amorphous indium gallium oxide with an atomic In:Ga ratio of 1:5, Ga atom (bonded to 4 O; 3.71 Å from the defect) at an O vacancy (charge +2; the missing O was bonded to 1 In and 2 Ga; nearest metals Ga at 2.2 Å, Ga at 2.4 Å, Ga at 2.8 Å, Ga at 2.8 Å and In at 2.9 Å) / LAK on r2SCAN geometries (remark: such values missed their lab check; a learned potential made the glass) / C_Q (e²qQ/h) of ⁷¹Ga 14.9 MHz
amorphous gallium zinc oxide with an atomic Ga:Zn ratio of 5:1, Ga atom (bonded to 4 O; 2.93 Å from the defect) at an O vacancy (charge +2; the missing O was bonded to 2 Ga and 1 Zn; nearest metals Zn at 2.2 Å, Ga at 2.4 Å, Ga at 2.9 Å, Zn at 3.3 Å and Ga at 3.3 Å) / r2SCAN (remark: such values missed their lab check; a learned potential made the glass; includes a lasting rearrangement of the glass) / C_Q (e²qQ/h) of ⁷¹Ga 25.9 MHz / EFG tensor asymmetry 0.51
a-InGaZnO (In:Ga:Zn = 1:4:1), Ga atom (bonded to 4 O at 1.82 to 1.87 Å) (the lower in coupling of 2 such), melt-quench model no. 8, without defects / HSE06 on r2SCAN geometries (remark: such values missed their lab check; a learned potential made the glass) / C_Q (e²qQ/h) of ⁷¹Ga -5.1 MHz